rev-vdW-DF2 gives the reaction Ru(EtCp)(dmpd)* → Ru(cyclo[C(CHCH3)CHCHCHCH])(dmpd)* + H* on Ru(0001) precovered with 10.1 H per nm² (1.59 nm² cell, dmpd: 2,4-dimethylpentadienyl) (remark: this method missed its lab check on clean surfaces' barriers; the search may have missed a lower arrangement of the layer) a forward barrier Ea,fwd, referenced to the adsorbed reactant of 0.51 eV and a ΔETS relative to the clean surface (gas-phase reference for both) of 0.39 eV.
optB88-vdW//rev-vdW-DF2 gives decomposition of P2* to 2 P* on Al-terminated RuAl(100) (remark: the same calculation in rev-vdW-DF2 missed its lab check) a forward barrier Ea,fwd, referenced to the adsorbed reactant of 0.18 eV.